Computed values

We ran DFT (PBEsol) on Mg3Ge (space group Fm-3m) and found that its volume is 21 Å³ per atom.

When LuScPt2 (space group Fm-3m) (wavelength: 633, thickness: 10) is calculated with DFT (PBEsol), the least plasma energy over polarisations is 6.93 eV, the ratio of the second-greatest to the greatest of the three principal plasma energies is 1, the reflectance at 633 nm is 57 %, the plasmonic quality −ε1/ε2 at 633 nm is 0.61, the lightness L* is 77 and the redness a* is -5.

We ran HSE06 hybrid DFT on maleevite (BaSi2B2O8) and found that its theoretical band gap is 7.5 eV.

When ZrTi2O2 (space group Cmmm) is calculated with r2SCAN meta-GGA, the formation energy is -2.3 eV per atom.

We ran phonons alone in PBEsol, at 300 K on BaCo2In6Ga3 (space group P6/mmm, #191) and found that its mean free path of electrons at 300 K is 18.2 nm.

We ran phonons alone in r2SCAN, at 300 K on LaCuSn (space group P6_3/mmc, #194) and found that its mean free path of electrons at 300 K is 22.5 nm.

We ran r2SCAN+rVV10 on ordered Na0.5Li0.5YF4 (space group Cmcm, #63) and found that its net magnetic moment is 0.0 μB per atom.

We ran r2SCAN+rVV10 on yellow-phase CsSnI3 (space group Pnma) and found that its mean electron effective mass is 0.64 electron masses.